Task: estimate the r2SCAN+rVV10 result for Al2Ba (Fd-3m).
Answer: spectral bandwidth of optical hyperbolicity 0.00 eV, chroma 3, color coordinate L* 80, a* (CIE 1976 L*a*b*) 3, CIELAB b* -2 and minimum plasma energy over polarizations 4.90 eV